* monoclinic hafnia (P21/c), O_{i}-Zr_{Hf}, charge 0, on the O site with 3 Hf at 2.04 to 2.14 Å, atom: Zr with 8 O at 2.08 to 2.31 Å, part of the defect: r²SCAN ΔSCF (remark: such values missed their lab check, which had only other elements) Zr 3d initial-state CLS vs. Zr_Hf (q = 0) 0.29 eV
* HZO (HfZrO4) (Pc), H_{i}-Vac_{O}, polar orthorhombic phase, Hf and Zr in alternate (001) planes, charge -3, on the O site with 2 Zr at 2.04 to 2.16 Å and 1 Hf at 2.13 Å, atom: Zr with 1 H at 2.13 Å and 6 O at 2.14 to 2.85 Å, 2.0 Å from the defect: r²SCAN ΔSCF (remark: such values missed their lab check, which had only other elements) Zr 3d initial-state CLS vs. defect-free bulk -1.89 eV